NaNiIO₆ (P312, no. 149); r2SCAN+U; density 4.62 g/cm³
HgFe₂VO₆ (P1̄, no. 2); r2SCAN+U; density 4.69 g/cm³; energy above competing phases 71 meV/atom
LuF₃ (Pm3̄m, no. 221); DFT-r2SCAN; density 4.96 g/cm³; cohesive energy 6.05 eV/atom [measured: LuF3 (Pnma): density = 8.3 g/cm³]
HP2O2F3 (P-1); r2SCAN+D4; density 2.16 g/cm³; energy above competing phases 112 meV/atom